Calculated properties

crystal & case & theory & remark & energy of the heaped or upright form less the flat-lying form [eV] \\
\hline
a 3-atom Nb cluster on TiN(111), with a full layer of NH in the places of the next N & unreacted with the surface & RPBE & the same calculation in r2SCAN+rVV10 missed its lab check; rests on an intact structure that is metastable against reacting with the surface; an idealized termination & 1.11 \\